Q: What does DFT (PBEsol) give for Zn substituting for Ga (site 3 of 6) in Ga6P5Sb (P3m1) (1 in 18)?
A: The substitution energy is 0.30 eV.

Q: What does r2SCAN meta-GGA give for a neutral iron vacancy (site 4 of 4) in Fe₁₅Pd (Pm3̄m) (32-atom simulation cell)?
A: The maximum host-atom displacement is 0.115 Å.

Q: What does r²SCAN+SOC give for the (001) surface of β-LiSn (I41/amd) (4.3 Å film)?
A: The E_vac − E_F is 4.03 eV.

Task: estimate the DFT (PBEsol) result for Ca₂PdIn₈ (P4/mmm).
Answer: K_0 52 GPa

Q: What does r2SCAN meta-GGA give for a zirconium-on-titanium substitution (14-fold site) in ordered Hf₀.₅Ti₁.₅Al (P3̄m1) (x_Zr = 11.1%)?
A: The average DOS within approximately ±0.4 eV of the Fermi level is 0.904 states/eV per atom.

Task: estimate the DFT-LDA result for a copper-on-manganese substitution in Na₂MnTiS₄ (P2/m) (substitution level 1/4).
Answer: average DOS within approximately ±0.4 eV of the Fermi level 0.352 states/eV per atom, spin polarization near the Fermi level 12.49 %, net μ_spin per cell 4.613 μB and largest single-site spin moment (m_max) 4.339 μB

Task: estimate the r2SCAN meta-GGA result for PtNi₈ (I4/mmm).
Answer: v_t (polycrystal) 3.044 km s⁻¹ and Debye temperature from elastic constants 453.2 K

Q: What does PET-OMat-S+D3(BJ) (machine-learned potential) give for a sodium-on-silver substitution in chalcopyrite AgInSe₂ (I4̄2d) (substitution level 1/8)?
A: The substitution energy is -1.60 eV.

Q: What does r2SCAN meta-GGA give for La₄Pt₂Pd₆Al₇Ni (P4̄2m) (far configuration) (remark: doubtful)?
A: The pair interaction energy (negative = attractive) is -0.134 eV.

Task: estimate the r2SCAN meta-GGA result for Mg₄Pd₂Ag₃ (P3̄m1).
Answer: a 4.545 Å, lattice parameter c 8.518 Å, ρ_calc 6.905 g cm⁻³, average nearest-neighbour interatomic distance 2.771 Å and shortest interatomic distance 2.750 Å

Q: What does DFT (PBEsol) give for In₃Ga₅N₄As₄ (P3m1)?
A: The polycrystalline shear modulus in the Voigt-Reuss-Hill approximation is 38.07 GPa, the VRH Young's modulus is 99.65 GPa, the second-order elastic constant C11 is 134.4 GPa, the second-order elastic constant C12 is 55.39 GPa and the second-order elastic constant C13 is 56.26 GPa.

Task: estimate the HSE12s result for Ni₆SnTe₂ (I4mm).
Answer: calculated energy gap 0.00 eV